DFT results

* MgGaAs [C2, #5], (100) face, 11.1 Å slab: HSE surface energy 0.49 J/m²
* SrMgSi [Pnma, #62], (100) face, 15.5 Å slab: r²SCAN+rVV10 surface energy 1.31 J/m²
* RuPt4Pd [P4/mmm, #123], (110) face, 3.9 Å slab: GGA-PBEsol surface energy 2.38 J/m²
* Ru5Pt [P-6m2, #187], (11-20) face, 8.1 Å slab: LDA (remark: doubtful: it includes the strain energy of another functional's geometry) surface energy 3.86 J/m²
* Al2B2P3As [P3m1, #156], (11-20) face, 8.8 Å slab: GGA-PBEsol surface energy 0.37 J/m²
* KLi2As [Pmmn, #59], (100) face, 8.9 Å slab: GGA-PBEsol surface energy 0.58 J/m²
* IrRh2Ni2Al5 [R3m, #160], (11-20) face, 8.3 Å slab: N12 (remark: doubtful: it includes the strain energy of another functional's geometry) surface energy 1.98 J/m²
* TaPd3 [P6_3/mmc, #194], (10-10) face, 14.2 Å slab: SevenNet-l3i5 (machine-learned potential) surface energy 1.12 J/m²
* Heusler MgNi2Sb, (110) face, 10.8 Å slab: rVV10 (remark: doubtful: it includes the strain energy of another functional's geometry) surface energy 0.84 J/m²
* Ti5Sb [Cmmm, #65], (010) face, 19.5 Å slab: r²SCAN surface energy 2.25 J/m²
* Sc2Ni6Si [C2/m, #12], (110) face, 8.6 Å slab: SevenNet-l3i5 (machine-learned potential) surface energy 1.76 J/m²
* Au3Al2 [R-3m, #166], (0001) face, 10.3 Å slab: GGA-PBEsol surface energy 1.01 J/m²